First-principles data

## PbSc2RuO6 (R3)
r²SCAN results
lowest zone-center optical phonon frequency (negative if imaginary): -581.4 1/cm

## H₄SnP₂F₂ (C2/m), (001) biaxial strain, ε = -3%
r2SCAN+D3(BJ) results
lowest zone-center optical phonon frequency (negative if imaginary): 59.89 1/cm

## MoSi2-type Ti₂Pd (I4/mmm)
PET-MAD-S 1.6 (machine-learned potential) results
lowest zone-center optical phonon frequency (negative if imaginary): 164.2 1/cm

## Rh₄NiAu (P4/mmm)
HSE results
lowest zone-center optical phonon frequency (negative if imaginary): 76.40 1/cm

## Sn₃S₂Se₄ (P3̄m1)
rVV10 results
lowest zone-center optical phonon frequency (negative if imaginary): 20.74 1/cm

## Ba₂Ag₂SeTeBr₂ (P4mm)
PET-MAD-S 1.6+D3(BJ) (machine-learned potential) results
lowest zone-center optical phonon frequency (negative if imaginary): 20.97 1/cm

## ordered Na₀.₅Cs₀.₅SrCl₃ (R3)
r²SCAN results
lowest zone-center optical phonon frequency (negative if imaginary): 32.55 1/cm
mean high-frequency relative permittivity: 2.436
direction-averaged n(0): 1.561
ne − no: -0.007

## Pb₄SnTe₅ (R3̄m), (0001) biaxial strain, ε = -3%
rev-vdW-DF2 results
lowest zone-center optical phonon frequency (negative if imaginary): -31.79 1/cm

## FeB-type TiSi, +1.12% shear deformation between [100] and [010]
HSE results
lowest zone-center optical phonon frequency (negative if imaginary): 177.1 1/cm

## MgCdZn2S4 (I-42m)
GGA-PBEsol results
lowest zone-center optical phonon frequency (negative if imaginary): 73.52 1/cm
mean high-frequency relative permittivity: 5.588
isotropic average of the lattice thermal conductivity tensor at 300 K: 11.43 W m⁻¹ K⁻¹
lattice contribution to the thermal conductivity normal to the c axis at 300 K: 11.66 W m⁻¹ K⁻¹
lattice thermal conductivity parallel to c (300 K): 10.97 W m⁻¹ K⁻¹
average lattice thermal conductivity of the isotopically pure crystal at 300 K: 11.95 W m⁻¹ K⁻¹

## ordered AlP₀.₅Sb₀.₅ (R3m)
r²SCAN results
lowest zone-center optical phonon frequency (negative if imaginary): 47.39 1/cm

## Zn₃PdAg (C2/c), fixed Ni₃PdAg cell
PET-OMat-S (machine-learned potential) results
lowest zone-center optical phonon frequency (negative if imaginary): 56.96 1/cm

## Ga3InAsSb2P (Pm)
GGA-PBEsol results
lowest zone-center optical phonon frequency (negative if imaginary): 49.00 1/cm

## Mo₂Si₃C₅ (R3m), (0001) biaxial strain, ε = -1%
r²SCAN results
lowest zone-center optical phonon frequency (negative if imaginary): 76.35 1/cm

## K₂Te (Fm3̄m)
r²SCAN results
lowest zone-center optical phonon frequency (negative if imaginary): 107.1 1/cm

## NbPt₃ (Pm3̄m), +1% equibiaxial strain in (001), other strain components zero
BEEF-vdW results
lowest zone-center optical phonon frequency (negative if imaginary): 90.27 1/cm